Computed values

Within HSE06 on r²SCAN geometries, an O atom (bonded to 1 In, 1 Ga and 1 Zn at 1.80 to 2.02 Å) in amorphous InGaZnO4 (a-InGaZnO4) (pristine structure from quench run 3) (remark: such values missed their lab check; a learned potential made the glass) is found to have a C_Q (e²qQ/h) of ¹⁷O of 5.44 MHz.